Calculated properties

Task: estimate the v2-sregTM result for Ga on the Ge site (4-fold site) in germanium monosulfide (space group No. 38) (1 out of 12).
Answer: mean density of states in a window of roughly ±0.4 eV centred on EF 0.158 states/eV per atom

Task: estimate the HSEsol result for Ti substituting for Sc (site 1 of 3) in Sc3ZrGe2C2 (space group P3m1) (1 in 12).
Answer: mean density of states in a window of roughly ±0.4 eV centred on EF 0.201 states/eV per atom

Task: estimate the HSEsol result for VPd6Cu5 (space group C2/m) (remark: doubtful: it relaxed to a cell whose proportions differ from the given one's by over 8%).
Answer: mean density of states in a window of roughly ±0.4 eV centred on EF 0.358 states/eV per atom

Q: What does r²SCAN+D3(BJ)-ATM+SOC give for a neutral H interstitial in BaAu4In6 (space group P-6m2) (33-atom cell)?
A: The mean density of states in a window of roughly ±0.4 eV centred on EF is 0.339 states/eV per atom.

Task: estimate the vdW-DF-cx result for tungsten monoboride (space group No. 15).
Answer: mean density of states in a window of roughly ±0.4 eV centred on EF 0.381 states/eV per atom

Task: estimate the rev-vdW-DF2 result for In substituting for Pd in Ba4PdCuZn2 (space group P-6m2) (1 in 4).
Answer: mean density of states in a window of roughly ±0.4 eV centred on EF 0.817 states/eV per atom

Q: What does PBEsol give for the neutral Al vacancy (site 2 of 2) in ordered Sc₃Ga₀.₂₅Al₀.₇₅ (space group No. 123) (32-site supercell)?
A: The mean density of states in a window of roughly ±0.4 eV centred on EF is 1.447 states/eV per atom.

Task: estimate the r²SCAN+rVV10 result for Sc2ZrCo3 (space group P4/mmm).
Answer: mean density of states in a window of roughly ±0.4 eV centred on EF 0.414 states/eV per atom, spin polarization P close to the Fermi level 34.51 % and largest atomic spin magnetic moment 1.204 μB

Task: estimate the LDA result for a neutral Zn-on-Ga antisite (site 1 of 5) in Ca2ZnGa7 (space group P-4m2) (30-atom cell).
Answer: mean density of states in a window of roughly ±0.4 eV centred on EF 0.266 states/eV per atom

Q: What does rev-vdW-DF2 give for Sn₃AuSb (space group No. 14)?
A: The mean density of states in a window of roughly ±0.4 eV centred on EF is 0.404 states/eV per atom.

Task: estimate the HSE06 result for P substituting for O (next to 4 Lu) in Lu2Ir2O7 (space group Fd-3m) (1 in 28) (remark: doubtful: the cells may be in different spin or electronic states, so their differences needn't come from the stated change).
Answer: mean density of states in a window of roughly ±0.4 eV centred on EF 0.173 states/eV per atom

Task: estimate the PBEsol result for a neutral Ba vacancy in Ba2Mg17 (space group R-3m) (38-atom cell).
Answer: mean density of states in a window of roughly ±0.4 eV centred on EF 0.514 states/eV per atom